rhombohedral rubidium silver bismuth selenide RbAgBi2Se4 (R3m)
functional: r2SCAN+rVV10
heat of formation: -0.59 eV atom⁻¹

tetragonal sodium lanthanum ytterbium oxide NaLaYb2O4 (I4/mmm)
functional: r2SCAN+rVV10
heat of formation: -3.05 eV atom⁻¹

orthorhombic ruthenium vanadium oxide RuVO4 (Cmmm)
functional: DFT-r2SCAN
heat of formation: -1.88 eV atom⁻¹

rhombohedral bismuth cadmium titanium oxide Bi2CdTiO6 (R3)
functional: DFT-r2SCAN
heat of formation: -1.89 eV atom⁻¹

tetragonal CsCd2PBr2 (P-4m2)
functional: DFT-r2SCAN
heat of formation: -1.01 eV atom⁻¹

NdNiO3 (Pnma)
functional: DFT-r2SCAN
heat of formation: -2.45 eV atom⁻¹

tetragonal tantalum manganese carbide Ta3Mn3C (P4mm)
functional: DFT-r2SCAN
heat of formation: -0.15 eV atom⁻¹

triclinic PICl6 (P1)
functional: PBE+D3
heat of formation: -0.56 eV atom⁻¹

orthorhombic uranium titanium telluride UTiTe3 (Cmcm)
functional: DFT-PBE
heat of formation: -0.64 eV atom⁻¹

vacancy-ordered double perovskite Cs2TeCl6
functional: HSEsol
heat of formation: -1.41 eV atom⁻¹

orthorhombic Nb3B4H4 (Cmmm), without spin polarization
functional: DFT-r2SCAN
heat of formation: -0.43 eV atom⁻¹

rhombohedral nickel manganese oxide Ni6MnO7 (R-3m)
functional: r2SCAN+U
heat of formation: -1.33 eV atom⁻¹